bare Mo(110) versus hydroxylated monoclinic ZrO2(-111), with 4.5 bridging OH per nm², initial uptake of MoO2Cl2 after the inhibitor acetylacetone (enol) (100 Pa; a layer with a one-molecule gap in each cell wherever it stays), precursor at 10 Pa
functional: transition-state theory on optB88-vdW//r2SCAN+rVV10 (no better than guessing on published processes)
remark: r2SCAN+rVV10 missed its lab check on sticking probabilities; first steps on ideal surfaces, not a film's selectivity; this approach missed its lab check on selectivity; uptake on Mo(110) may be too high; uptake on ZrO2 is rough
lg of the substrate-to-substrate uptake rate ratio, Mo(110) divided by ZrO2, T = 250 °C: 0.0
lg of the substrate-to-substrate uptake rate ratio, Mo(110) divided by ZrO2, T = 400 °C: 0.0